Formula; Symmetry; Functional; Remark; E_form [eV per atom]; lab value
MgY2Ag; P4mm; AM05; doubtful: it includes the strain energy of another functional's geometry; -0.12; -
Hg2Zn5Se7; R3m; PBEsol+D3; doubtful: it includes the strain energy of another functional's geometry; -0.43; -
H5PCl2; Imm2; vdW-DF2; -; -0.33; -
RuNb2; I4/mmm; RPA@r²SCAN; -; -0.21; -
CdGeO3; R-3c; MACE-MPA-0 (machine-learned potential); -; -1.48; -
TaLaN2O; P4mm; RPA@r²SCAN; -; -2.00; -
ScSeF; Pmmn; rev-vdW-DF2; -; -2.66; -
FeW4MoTa6; Imm2; r²SCAN; -; -0.07; -
Bi2Al2Te3S3; Pm; LDA; doubtful: it includes the strain energy of another functional's geometry; -0.44; -
TaP2; P6/mmm; vdW-DF-C09; -; 0.17; -
Hf3Zr2NbN6; P3m1; HSE; -; -1.66; -
FeSi; Pm-3m; r²SCAN; doubtful; -0.28; FeSi (P213): formation enthalpy -80.33 kJ/mol (298 K)
BaAgPO4; P-421m; LDA; doubtful: it includes the strain energy of another functional's geometry; -2.26; -
Zn2AuCa2; Immm; PET-OMat-S (machine-learned potential); -; -0.48; -
SnV4C2Se; P-6m2; SevenNet-0 (machine-learned potential); -; -0.48; -
ZnMgPb2Te4; Pmmm; LDA; doubtful: it includes the strain energy of another functional's geometry; -0.30; -
Al4PtNiIr4Mn2Hf4; I-42m; HSE; doubtful: it includes the strain energy of another functional's geometry; -0.77; -
Hf4Au4BiSb3; Fmm2; OFR2; doubtful: it includes the strain energy of another functional's geometry; -0.34; -
Sn5Se7; P-3m1; r²SCAN+rVV10; -; -0.42; -
HgBa2As2; Cmc21; MS1; doubtful: it includes the strain energy of another functional's geometry; -1.02; -
ScGdSi; I4/mmm; optPBE-vdW; doubtful: it includes the strain energy of another functional's geometry; -0.65; -
C12Cl8N4S2; C2/m; LDA; doubtful: it includes the strain energy of another functional's geometry; 0.16; -
ordered Zn0.5Mg0.5Se; P1; r²SCAN; -; -1.14; -
ordered Hf0.8Zr0.2Ni; P4/mmm; GGA-PBEsol; -; -0.43; -
AlCuRu; Imma; PET-OMat-S (machine-learned potential); -; -0.11; -
NbScPbBaO6; R3; SOGGA; doubtful: it includes the strain energy of another functional's geometry; -2.77; -
In2B3AsSb4; R3m; PET-OMat-S (machine-learned potential); -; 0.36; -
ordered In0.5Ga0.5Sb; P4/mmm; LDA; -; 0.04; -
Ga7Bi3As2Sb2; R3m; PET-MAD-S 1.6 (machine-learned potential); -; -0.16; -
NiPtCo2; Pmma; r²SCAN; doubtful: it includes the strain energy of another functional's geometry; -0.08; -
Ni2PtSi6; I4/mmm; GGA-PBEsol; -; -0.45; -
Ga4Ir3Ni; Im-3m; PET-OMat-S (machine-learned potential); -; -0.35; -